With r²SCAN+D3(BJ)-ATM, we obtain for a neutral missing indium atom (next to 12 Cu and 4 In) in trigonal SnIn3Cu8 in P3m1 (supercell size: 36 atoms, reference: pure elements) an energy of formation of 0.32 eV. Calculations on a neutral missing oxygen atom in a sheet of CaO4Cl2 (supercell size: 28 atoms, reference: pure elements) with PBEsol yield an energy of formation of 0.47 eV. With BEEF-vdW, we obtain for a neutral missing silver atom (next to 8 Ag, 2 Al and 2 Cu) in orthorhombic AlCu5Ag6 in Amm2 (supercell size: 36 atoms, reference: pure elements) (remark: doubtful: it includes the strain energy of another functional's geometry) an energy of formation of 0.05 eV. Calculations on a neutral missing gallium atom in hexagonal Ga3La in P63/mmc (in the gallium-rich limit, using a cell of 24 atoms) with r2SCAN yield an energy of formation of 1.36 eV. Calculations on a neutral missing lanthanum atom in cubic Co4LaCa in F-43m (supercell size: 24 atoms, reference: pure elements) with MACE-MPA-0 (machine-learned potential) yield an energy of formation of 1.55 eV. With r2SCAN, we obtain for a neutral Bi vacancy (site 2 of 3) in PbBi3Fe3TiO12 in P1 (40-atom cell, from the pure elements) (remark: not the ground state; doubtful: two programs disagree under PBEsol) an energy of formation of 4.51 eV. Calculations on a neutral niobium antisite on the tantalum site (next to 6 Mo, 2 Nb and 6 Ta) in orthorhombic Mo3NbTa4 in Pmmm (supercell size: 32 atoms, reference: pure elements) with r²SCAN+SOC (remark: doubtful: it includes the strain energy of another functional's geometry) yield an energy of formation of 0.09 eV. Calculations on a neutral zirconium antisite on the hafnium site (site 2 of 4) in trigonal ZrHf4S6Se4 in P3m1 (supercell size: 45 atoms, reference: pure elements) with optPBE-vdW (remark: doubtful: it includes the strain energy of another functional's geometry) yield an energy of formation of 0.05 eV. With r2SCAN, we obtain for neutral interstitial copper in rhombohedral AlCu2Ca in R-3m (supercell size: 32 atoms, reference: pure elements) an energy of formation of 0.75 eV. With r2SCAN, we obtain for a neutral missing cobalt atom in tetragonal CoIr2Ru in I-4m2 (supercell size: 32 atoms, reference: pure elements) (remark: doubtful: the cells may be in different spin or electronic states, so their differences needn't come from the stated change) an energy of formation of 1.49 eV. With PBEsol, we obtain for a neutral Zn vacancy (site 3 of 3) in Hf6CuZn5 in C2/m (24-atom cell, from the pure elements) an energy of formation of 1.86 eV. With MS-PBEl, we obtain for a neutral antimony antisite on the gallium site (site 6 of 7) in monoclinic Ga7As2Sb5 in Cm (supercell size: 42 atoms, reference: pure elements) (remark: doubtful: it includes the strain energy of another functional's geometry) an energy of formation of 1.55 eV. Calculations on a neutral missing germanium atom in monoclinic Sc4GeAsTe2 in P2/m (supercell size: 32 atoms, reference: pure elements) with SevenNet-l3i5 (machine-learned potential) yield an energy of formation of 2.05 eV. Calculations on a neutral Sc vacancy (site 1 of 2) in Sc2InN3 in C2/c (36-atom cell, from the pure elements) with TM (remark: doubtful: it includes the strain energy of another functional's geometry) yield an energy of formation of 9.34 eV. Calculations on a neutral Nb vacancy (site 2 of 3) in TaNb3O10 in P1 (28-atom cell, from the pure elements) with r²SCAN+D3(BJ) (remark: doubtful: it includes the strain energy of another functional's geometry) yield an energy of formation of 13.69 eV. With PBEsol, we obtain for a neutral copper antisite on the iridium site (site 2 of 3) in orthorhombic CuIr3La4 in Pmm2 (supercell size: 32 atoms, reference: pure elements) an energy of formation of 0.59 eV.